## HfNbCS in P3m1
MACE-MPA-0 (machine-learned potential) results
formation enthalpy: -1.10 eV/atom